First-principles data

Calculations on Ti in an interstitial position in silicon-I (charge +1, spin 3/2, about Td symmetry, nucleus: Si with 4 Si at 2.36 Å, 6.1 Å from the atom with the most spin, mean of 24 alike) with HSE06 (remark: the isotropic part lacks core polarization) yield a weakest principal silicon-29 hyperfine coupling of -1.44 MHz, a ²⁹Si principal hyperfine coupling constant (intermediate in magnitude) of -1.57 MHz and a ²⁹Si principal hyperfine coupling constant of largest magnitude of -2.07 MHz.
Calculations on an O atom (bonded to 3 In and 1 Zn; 3.65 Å from the defect) at interstitial H (charge -1; as H on metal; nearest metals Zn at 1.7 Å, In at 1.8 Å, In at 2.4 Å, In at 3.1 Å and Zn at 3.6 Å) in non-crystalline In–Ga–Zn oxide with [In]:[Ga]:[Zn] = 2:1:2 with LAK on r2SCAN geometries (remark: such values missed their lab check; a learned potential made the glass; usually not the lowest form at this charge) yield a C_Q (e²qQ/h) of ¹⁷O of 1.26 MHz.
Calculations on HF adsorbed on zinc-blende ZnS(110), with one H2S for each top Zn, a third of them split into SH and H (coverage 0.82 per nm², intact) with rev-vdW-DF2//r2SCAN+rVV10 (remark: not checked against measurements; the surface is metastable, as it has a lower form) yield an adsorption energy (negative if bound) of -0.52 eV.
With LDA on r2SCAN+rVV10 geometries, we obtain for a wurtzite-phase Ga₀.₆₇Sc₀.₃₃N (0001) layer between two grounded N-terminated MoN (0001) contacts (8 cation planes thick, ordered alloy with zigzag chains of the rarer cation, NiAs-type MoN strained to fit the film, abrupt single-domain model) (remark: the same calculation in r2SCAN+rVV10 missed its lab check; an electrode reconstructed; includes any change in the interface's bonding) an electron barrier with polarization pointing away from the electrode minus that with it pointing toward the electrode of 0.22 eV.
With B2GP-PLYP-D3(BJ)//ωB97X-D3(BJ), we obtain for the gas-phase dissociative ionization e⁻ + WOCl4(SMe2) → WCl4(SMe2) + O⁺ + 2 e⁻ (remark: not checked against measurements) a thermodynamic threshold (T = 0 K) of 19.67 eV.
Calculations on HCO(ads) on TaSi₂(10-12) with Si termination with RPBE//rev-vdW-DF2 (remark: the same calculation in rev-vdW-DF2 missed its lab check) yield a ΔE_f (vs. CH₄(g), H₂O(g), H₂(g)) of 1.93 eV.
With HSE06, we obtain for Mg on Zr's site in monoclinic ZrO2 (space group P21/c) (charge -1, spin 1/2, about C1 symmetry, nucleus: O with 2 Zr at 1.99 to 2.02 Å and 1 Mg at 2.14 Å, 2.76 Å from the atom with the most spin) (remark: this charge is never the stable one) a ¹⁷O A-tensor eigenvalue of smallest magnitude of 0.50 MHz, an oxygen-17 hyperfine interaction tensor eigenvalue with the middle absolute value of 0.59 MHz, a largest-magnitude principal value of the ¹⁷O hyperfine tensor of -11.6 MHz and a core spin-polarisation contribution to A_iso(¹⁷O) of 3.16 MHz.
With HSE06, we obtain for one N atom replacing one O atom in a-InGaZnO₄ (at an O site originally bonded to Zn at 1.91 Å, In at 2.09 Å, In at 2.18 Å, In at 2.27 Å) (remark: a learned potential made the glass; not checked against measurements, and a related check on crystals missed; one site in one model) an energy of the oxygen vacancy filling reaction with half a molecule of N₂ (defect charge 0 unfilled and -1 filled, Fermi level at the conduction band minimum, negative if favoured) of 0.21 eV and an energy of the oxygen vacancy filling reaction with half a molecule of N₂ (defect charge +2 unfilled and -1 filled, Fermi level at the conduction band minimum, negative if favoured) of -1.13 eV.
Calculations on Zr(NMe2)4 adsorbed on dried amorphous SiO2, with strained, exposed Si and 1.4 free OH per nm² (coverage 0.69 per nm², intact) with HSE06-D3//r2SCAN+rVV10 (remark: the same calculation in r2SCAN+rVV10 missed its lab check; one small patch, and a learned potential made the glass; the surface is metastable, as it has a lower form) yield an adsorption energy (negative if bound) of -3.93 eV.
With DD-r2SCAN, we obtain for C on O's site in β-Ga2O3 (space group C2/m) (in its lowest form at each charge) (remark: not checked against measurements) a (0/4+) thermodynamic transition level above the valence band edge of 2.91 eV, a d(E_T − E_V)/dp, +4/0 level of -6 meV/GPa and a pressure coefficient of E_C − ε(+4/0) of 51 meV/GPa.
Calculations on the intermediate in the aqueous cleavage of the Si-N bond of SiH3-NHSiH3 (a cluster model of hydrogen-rich nitride or polysilazane) by HF (3 further explicit waters, etchant at 1 mol/L, associative path; at this point: adduct) with ωB97M-V/SMD//B3LYP-D4 yield a WBI of the Si–N bond to the leaving group of 0.38, a net atomic charge of the silicon centre from intrinsic atomic orbitals of 1.00 e, an IAO partial charge of the leaving nitrogen atom of -0.95 e and a new-bond Si–F Wiberg index of 0.44.
With HSE06 on r2SCAN geometries, we obtain for an In atom (bonded to 5 O; to 6 O without the defect; 3.68 Å from the defect) at an O vacancy holding two H (charge +2; as one H on metal and a hydroxyl; the missing O was bonded to 1 In, 1 Ga and 1 Zn; nearest metals Ga at 1.8 Å, Zn at 2.1 Å, In at 2.1 Å, Ga at 3.0 Å and Zn at 3.6 Å) in non-crystalline In–Ga–Zn oxide with [In]:[Ga]:[Zn] = 2:1:1 (remark: such values missed their lab check, which had only other elements; a learned potential made the glass; includes a lasting rearrangement of the glass) a ¹¹⁵In NQCC (C_Q) of -233 MHz.